Calculated properties

formula & system & functional & remark & lower bound on the base-10 logarithm of the uptake rate on Ru(0001) relative to SiOCH at 150 °C & lower bound on the base-10 logarithm of the uptake rate on Ru(0001) relative to SiOCH at 250 °C & maximum log10 ratio of uptake rates, Ru(0001) over SiOCH, at 150 °C (upper bound) & maximum log10 ratio of uptake rates, Ru(0001) over SiOCH, at 250 °C (upper bound) \\
\hline
bare Ru(0001) vs. methylated amorphous SiO2 standing in for SiOCH, σ(Si-CH3) = 2.8 nm⁻², σ(OH) = 1.4 nm⁻² & initial uptake of tricarbonyl(trimethylenemethane)ruthenium after the inhibitor butylphosphonic acid (100 Pa; a full layer wherever it stays), at 10 Pa precursor & transition-state theory on rev-vdW-DF2//r2SCAN+rVV10 (no better than guessing on published processes) & this method missed its lab check on sticking probabilities; first steps on ideal surfaces, not a film's selectivity; one patch of a glass that a learned potential made; the limits are for a further step that takes 1 s or no time; the slab may have a lower form; this approach missed its lab check on selectivity; uptake on Ru(0001) is rough & -54.6 & -44.3 & -52.2 & -40.6 \\